DFT results

Within DFT-HSE06, interstitial Pd in ZnTe (space group F-43m) is found to have a distance between Pd and its nearest neighbor Zn in the +1 charge state of 2.72 angstrom.